First-principles data

H2S on the 2×1 reconstructed Si(100) surface terminated by one Br per dimer atom, coverage 0.85 per nm², intact | RPBE-D3//r2SCAN+rVV10 (remark: not checked against measurements) | E_ads (negative for stable adsorption): -0.20 eV